A substitutional scandium impurity at the manganese site (ScMn) in cubic AlMn (#221) (1 in 16) was studied in mBEEF, where its average DOS within approximately ±0.4 eV of the Fermi level equals 0.647 states/eV per atom, its spin polarization P close to the Fermi level equals -25.17 %, its total magnetic moment per cell equals 42.99 μ_B and its highest spin moment of any atom equals 3.046 μ_B.
hexagonal In2FeTi6 (#189) was studied in HSE03, where its average DOS within approximately ±0.4 eV of the Fermi level equals 0.845 states/eV per atom.
Within HSE06 hybrid DFT, a neutral tellurium vacancy (VTe) (next to 1 Hf and 2 Ti) in a sheet of TiHf2Se4Te2 (27-atom cell) is found to have an average DOS within approximately ±0.4 eV of the Fermi level of 0.184 states/eV per atom.
A neutral Pt vacancy (next to 2 Ag and 10 Pt) in Pt13Ag3 (P-6m2) (48-atom cell) was studied in HSE03, where its average DOS within approximately ±0.4 eV of the Fermi level equals 0.801 states/eV per atom.
Within DFT (PBEsol), tetragonal SnTi2Mg (#123) is found to have an average DOS within approximately ±0.4 eV of the Fermi level of 1.012 states/eV per atom, a Voigt–Reuss–Hill shear modulus of 57.95 GPa, a Young's modulus (Voigt–Reuss–Hill average) of 145.2 GPa, a single-crystal elastic constant C11 of 143.3 GPa, a single-crystal elastic constant C12 of 74.95 GPa and a single-crystal elastic constant C13 of 73.96 GPa.
trigonal Ir2SrO6 (#162) was studied in TPSS, where its average DOS within approximately ±0.4 eV of the Fermi level equals 0.634 states/eV per atom, its spin polarization P close to the Fermi level equals 7.91 % and its highest spin moment of any atom equals 0.548 μ_B.
Within HSE06 hybrid DFT, orthorhombic Ru7ZnSi8 (#65) (middle pair) is found to have an average DOS within approximately ±0.4 eV of the Fermi level of 0.175 states/eV per atom.
A substitutional vanadium atom in fcc Pd (1 in 27) was studied in r2SCAN meta-GGA, where its average DOS within approximately ±0.4 eV of the Fermi level equals 1.460 states/eV per atom.
Within r2SCAN meta-GGA, a substitutional tungsten impurity at the tantalum site (WTa) (site 1 of 2) in monoclinic Ta3ZrC4 (#12) (16.7% W) is found to have an average DOS within approximately ±0.4 eV of the Fermi level of 0.308 states/eV per atom.
Neutral antisite lanthanum on the tantalum sublattice (LaTa) in tetragonal Ir2Ta2La (#139) (25-atom cell) was studied in DFT (PBEsol), where its average DOS within approximately ±0.4 eV of the Fermi level equals 0.595 states/eV per atom.
A neutral fluorine self-interstitial (F_{i}) in cubic AgTeF6 (#225) (32-atom cell) was studied in DFT (PBEsol), where its average DOS within approximately ±0.4 eV of the Fermi level equals 0.376 states/eV per atom.
Within DFT (PBEsol), neutral antisite gallium on the sulfur sublattice (GaS) in tetragonal GaCu2BaS4 (#121) (32-atom cell) is found to have an average DOS within approximately ±0.4 eV of the Fermi level of 0.293 states/eV per atom.
Within r2SCAN meta-GGA, orthorhombic CuIr2Sc3 (#65) is found to have an average DOS within approximately ±0.4 eV of the Fermi level of 0.484 states/eV per atom.
Within HSE06 hybrid DFT, a substitutional lanthanum impurity at the zirconium site (LaZr) in tetragonal Zr2Si (#140) (1 in 16) is found to have an average DOS within approximately ±0.4 eV of the Fermi level of 0.465 states/eV per atom.
Hf substituting for V (site 2 of 4) in V3S5 (P-1) (1 in 12) was studied in BEEF-vdW, where its average DOS within approximately ±0.4 eV of the Fermi level equals 0.594 states/eV per atom, its spin polarization P close to the Fermi level equals 10.80 %, its total magnetic moment per cell equals 5.772 μ_B and its highest spin moment of any atom equals 1.614 μ_B.
Within HSE06 hybrid DFT, neutral antisite germanium on the carbon sublattice (GeC) in orthorhombic Ge5Si2C (#35) (32-atom cell) is found to have an average DOS within approximately ±0.4 eV of the Fermi level of 0.016 states/eV per atom.
A substitutional copper impurity at the cobalt site (CuCo) in tetragonal Ni2PtCo (#139) (1 in 8) was studied in r2SCAN meta-GGA, where its average DOS within approximately ±0.4 eV of the Fermi level equals 0.984 states/eV per atom, its spin polarization P close to the Fermi level equals -71.20 %, its total magnetic moment per cell equals 30.12 μ_B and its highest spin moment of any atom equals 2.100 μ_B.
A substitutional rhodium impurity at the cobalt site (RhCo) in C15 Co2Nb (1 in 16) was studied in DFT (PBEsol), where its average DOS within approximately ±0.4 eV of the Fermi level equals 1.504 states/eV per atom.
Within r2SCAN meta-GGA, triclinic SnGe2Si4 (#1) is found to have an average DOS within approximately ±0.4 eV of the Fermi level of 0.082 states/eV per atom.
Hf substituting for Zr in ZrCuAl (Imma) (8.33% Hf) was studied in r2SCAN meta-GGA, where its average DOS within approximately ±0.4 eV of the Fermi level equals 0.904 states/eV per atom.
Within HSEsol, a substitutional silicon impurity at the oxygen site (SiO) (site 1 of 3) in γ-Ti3O5 (1 in 20) is found to have an average DOS within approximately ±0.4 eV of the Fermi level of 0.279 states/eV per atom.
Within BEEF-vdW, Au substituting for Ag in Sr4Ag (R-3m) (1 in 7) is found to have an average DOS within approximately ±0.4 eV of the Fermi level of 1.019 states/eV per atom.
A neutral hydrogen interstitial defect (H_{i}) in AlB2-type Ga2Ba (#191) (24-atom cell) was studied in HISS+SOC, where its average DOS within approximately ±0.4 eV of the Fermi level equals 0.386 states/eV per atom.
Ti8Al7Ge (Imma) (far pair) was studied in DFT (PBEsol), where its average DOS within approximately ±0.4 eV of the Fermi level equals 0.826 states/eV per atom and its pair interaction energy (negative = attractive) equals 0.050 eV.